Computed values

Task: estimate the DFT-r2SCAN result for Ba2NpNbO6 (space group C2/m).
Answer: sizes of spin moments (with spin-orbit coupling, Np) 2.98 μB, sizes of spin moments (with spin-orbit coupling, Nb) 0.17 μB and net spin moment (with spin-orbit coupling) 3.86 μB per formula unit